* HF + Si(OH)3(OBF2) → BF3 + Si(OH)4 (in water), non-ionized species at 1 mol·L⁻¹ in pure water, solvent not modeled explicitly: ωB97M-V/SMD//B3LYP-D4 (remark: ωB97M-V favors borates' fluorination far too much, to judge by measurements; the continuum hydrates HF too weakly) free energy of reaction ΔGr (T = 25 °C) -12.2 kJ mol⁻¹, electronic energy change of the reaction -4.2 kJ mol⁻¹
* the aqueous reaction H2O + SnH3(SiH3) → SiH3(OH) + SnH4, undissociated molecules at 1 mol/L in pure water, no explicit solvent: r2SCAN-D4/SMD//B3LYP-D4 (remark: checked against only a few measurements) free energy of reaction ΔGr (T = 25 °C) -54.1 kJ mol⁻¹
* the aqueous reaction H3PO4 + SiF3(OGe(OH)3) → SiF3(OP(O)(OH)2) + Ge(OH)4, undissociated molecules at 1 mol/L in pure water, no explicit solvent: DLPNO-CCSD(T)/CBS//B3LYP-D4 plus ωB97M-V/SMD solvation (remark: checked against only a few measurements) free energy of reaction ΔGr (T = 25 °C) 19.0 kJ mol⁻¹
* aqueous conversion of H3PO4 and B(OH)2(NHSiH3) into SiH3(NH2) and P(O)(OH)2(OB(OH)2), non-ionized species at 1 mol·L⁻¹ in pure water, solvent not modeled explicitly: r2SCAN-D4/SMD//B3LYP-D4 (remark: checked against only a few measurements) free energy of reaction ΔGr (T = 25 °C) -9.9 kJ mol⁻¹
* aqueous reaction SiF2(NH2)(N(SiH3)2) + H3PO4 → SiF2(NH2)(OP(O)(OH)2) + SiH3(NHSiH3), non-ionized species at 1 mol·L⁻¹ in pure water, solvent not modeled explicitly: ωB97M-V/C-PCM//B3LYP-D4 (remark: checked against only a few measurements) free energy of reaction ΔGr (T = 25 °C) -30.3 kJ mol⁻¹
* the aqueous reaction H2O + SiH2(OH)(OSiH3) → SiH2(OH)2 + SiH3(OH), undissociated molecules at 1 mol/L in pure water, no explicit solvent: DLPNO-CCSD(T)/CBS//B3LYP-D4 plus ωB97M-V/SMD solvation (remark: checked against only a few measurements) free energy of reaction ΔGr (T = 25 °C) 7.5 kJ mol⁻¹
* process HCl + Ti(OH)3(OTiF(OH)2) → TiFCl(OH)2 + Ti(OH)4 in the aqueous phase, non-ionized species at 1 mol·L⁻¹ in pure water, solvent not modeled explicitly: LC-ωPBE-D3(BJ)/SMD//B3LYP-D4 (remark: checked against only a few measurements) free energy of reaction ΔGr (T = 25 °C) -13.8 kJ mol⁻¹
* aqueous reaction HF + [Si(OH)3(OIn(OH)3)]⁻ → Si(OH)4 + [InF(OH)3]⁻, non-ionized species at 1 mol·L⁻¹ in pure water, solvent not modeled explicitly: DLPNO-CCSD(T)/CBS//B3LYP-D4 plus ωB97M-V/SMD solvation (remark: checked against only a few measurements; the continuum hydrates HF too weakly; continuum solvation is poor at so high a charge) free energy of reaction ΔGr (T = 25 °C) -24.5 kJ mol⁻¹